Within DFT (r2SCAN), Mg3TiNi2 (Fd-3m) is found to have a mean atomic volume of 16.1 Å³ per atom. monoclinic MnZr₈Si₇O₃₂ (C2, No. 5) was studied in PBE0, where its mean atomic volume equals 9.8 Å³ per atom.